fully strained Al0.25Ga0.75N epilayer on GaN(0001), Ga atom (bonded to 1 H at 1.83 Å and 4 N at 1.99 to 2.02 Å; bonded to the added H; 1.6 Å into the Al0.25Ga0.75N from the interface at the Ga face (0001) of GaN) at interstitial H (charge -1; 2.3 Å into the Al0.25Ga0.75N from the interface at the Ga face (0001) of GaN) in a stack / HSE06 ΔSCF (remark: atoms' shifts narrowly missed their lab check; one small model of the interface; the alloy is an ordered stand-in) / core-level Ga 2p binding-energy shift (relative to the same atom without the defect) -0.72 eV
single ruthenium adatom on suspended monolayer HfSe2 (1T polytype) without defects / rev-vdW-DF2 on r2SCAN+rVV10 geometries (remark: the same calculation in r2SCAN+rVV10 missed its lab check; may not be converged) / binding energy (at its deepest site, against the free atom, positive if bound) 4.87 eV / energy relative to the free atom (at the transition state for passing through) -3.56 eV
CuAl2 in I4/mcm, free-standing (110) nanofilm (thickness 0.99 nm), 9 atomic layers, Al termination on both faces, as-cut d12 = 1.35 Å to the subsurface Al layer, ordered N overlayer on the top face, coverage 4.9 atoms nm⁻², T = 300 K, I ∥ [001] / r2SCAN meta-GGA (remark: not checked against measurements) / ballistic conductance per width 6.85 G₀/nm / ballistic conductance per cross-sectional area 0.537 ×10¹⁵ S/m² / ratio to the bulk's ballistic conductance per area 0.482 / ratio to the bulk's conductivity (at the same constant relaxation time) 0.248 / ratio to the clean film's ballistic conductance (along the same crystal direction) 0.589
pristine (-111) facet of m-ZrO2, N atom (in C6H18HfN3; bonded to 2 C and Hf, and to Zr of the surface; one of 2 alike) of the adsorbed product of the step Hf(NMe2)4 → Hf(NMe2)3* + NMe2*, adsorbed at a surface density of 0.75 × 10¹⁴ per cm² / HSE06 ΔSCF on r2SCAN+rVV10 geometries (remark: its lab check passed, but had no case like this; the product may have lower forms) / core-level N 1s binding energy (from the vacuum level of the adsorbate-free surface, calibrated to one measured line) 403.11 eV
pair of neutral F and V atoms in vacuum, lowest-energy state found, separate α and β spatial orbitals / scalar-relativistic CCSD(T) (remark: unlike r2SCAN's) / net number of unpaired spins (0.125 Å apart) 0.00 / net number of unpaired spins (0.15 Å apart) 0.00 / net number of unpaired spins (1.3 Å apart) 2 / net number of unpaired spins (1.4 Å apart) 2
reaction Ir(Me-amd)(CO)2(g) + 1/2 H2O2(g) → Ir(s) + CH3NC(CH3)NCH2(g) + 2 CO(g) + H2O(g), Me-amd: N,N'-dimethylacetamidinate / r2SCAN+rVV10//rev-vdW-DF2 (remark: this method missed its lab check, putting depositions too far uphill) / electronic reaction energy 0.91 eV / reaction free energy with each gas at 1 bar (200 °C) -0.98 eV / reaction free energy with each gas at 1 bar (300 °C) -1.32 eV / reaction free energy with each gas at 1 bar (400 °C) -1.67 eV
Mo(HN(CH3)2)(N(CH3)2)2N adsorbed on Mo/N-terminated β-Mo2N(001) / rev-vdW-DF2 (remark: this method missed its lab check) / formation energy (against Mo(s), CH4(g), NH3(g) and H2(g)) 2.24 eV
graphite (0001), one impact of a neutral 14 eV Ar atom, θi = 45° from the normal, impact parameters b1 = 1.90 Å and b2 = 0.92 Å (both top-layer C), Ts = 0 K, at F_max on the projectile / r2SCAN+rVV10 on r2SCAN geometries (remark: not checked against measurements; one trajectory, not a mean) / potential energy (relative to the slab at rest and the projectile far away) 4.48 eV
hydroxylated (101) surface of α-cristobalite SiO2, 4.9 OH nm⁻², all single silanols, reaction O-AlCl2* + H2O + H2O → O-AlCl(OH)* + HCl + H2O (co-reactant's ligand exchange; following O-H* + AlCl3 → O-AlCl2* + HCl; the grafted Al is bonded to one O and one OH of the surface), 1.63 nm² supercell / r2SCAN+rVV10 / length of the new Al-O bond in the product 1.72 Å
zinc-blende InAs in F-43m, Ge on In's site, charge +1, no free-carrier scattering, 1e20 defects/cm³, 300 K, relaxation-time approximation / HSE06 (partly with r2SCAN force constants) + T-matrix and Boltzmann transport (remark: the same calculation in r2SCAN missed its lab check on dopants that give free carriers; the defect's scattering is probably a little low) / phonon frequency (below which 50% of the heat is carried) 1.0 THz / phonon mean free path (below which 50% of the heat is carried) 460 nm
pristine (-111) facet of m-HfO2, Zn atom (bonded to 2 C, and to 2 O of the surface) of intact adsorbed ZnEt2, adsorbed at a surface density of 0.76 × 10¹⁴ per cm² / PBEsol ΔSCF on r2SCAN+rVV10 geometries (remark: its lab check passed, but had no case like this; its calibration, in a metal, may not carry over) / core-level Zn 2p3/2 binding energy (from the vacuum level of the adsorbate-free surface, calibrated to one measured line) 1026.35 eV
2H-MoSe2 (P63/mmc) with Nb on 12.5% of the Mo sites (2.0×10²¹ cm⁻³), bulk layered crystal, periodic array of neutral dopants, at the undoped r2SCAN+rVV10 lattice, no spin-orbit coupling / LAK on r2SCAN+rVV10 geometries (remark: not checked against measurements) / magnetic moment per dopant 0.34 μB / magnetic moment on Nb 0.04 μB / magnetic moment on Nb's neighbors 0.00 μB